Computed values

hybrid DFT (HSE06) run on BaMgAu, (101) film, about 12 Å thick (on the ordered crystal's own axes), with Si for the outermost Au finished: calculated bandgap energy = 0.00 eV
MACE-MPA-0 (machine-learned potential) run on SnPd2Ti2 (space group R-3m), (0001) slab, 14.2 Å slab finished: surface formation energy = 1.40 J m⁻²
DFT (r2SCAN) run on Ga3Al3In2P6Sb2 (space group Cm) (remark: doubtful: the gap is so narrow that the bands may be inverted) finished: conduction-band effective mass = 0.23 m_0
DFT (r2SCAN) run on PdVS2 (space group P-6m2) finished: unit-cell parameter a = 3.130 Å, lattice parameter c = 7.508 Å
vdW-DF2 run on Zn3Hg3S4Se2 (space group Cm), neutral Vac_Se defect (next to 4 Hg), 36-atom cell, μi = μi(pure element) (remark: doubtful: it includes the strain energy of another functional's geometry) finished: formation enthalpy = -1.26 eV
r²SCAN+SOC run on VNi2Si3 (space group R3m) finished: DOS within ~0.4 eV of EF = 0.503 states/eV per atom
BLYP run on CuNb2Se6, sheet finished: work function = 4.96 eV
DFT (r2SCAN) run on Co4B6O13 (space group I-43m), N_O defect (4-fold site), 1 in every 26 substituted (remark: not the ground state) finished: unit-cell parameter a = 7.446 Å, mean dopant–neighbour distance over the 4 closest atoms = 1.917 Å, relative variation of the volume per atom = -0.816 %
r²SCAN+D3(BJ)-ATM+SOC run on Sr2Rh5Zn5 (space group Pmmm), neutral B interstitial, 24-atom cell finished: DOS within ~0.4 eV of EF = 0.495 states/eV per atom
hybrid DFT (HSE06) run on Cd3MgSe3Te (space group P3m1), (11-20) slab, 4.4 Å slab finished: calculated bandgap energy = 3.18 eV
hybrid DFT (HSE06) run on CsSrBr3 (cesium strontium bromide) (space group R-3), (11-20) slab, 8.1 Å slab finished: calculated minimum direct band gap = 5.378 eV
DFT (r2SCAN) run on La7YCo3 (space group P3) (remark: doubtful: this method may have relaxed the cell to another structure than the given one) finished: DOS within ~0.4 eV of EF = 1.020 states/eV per atom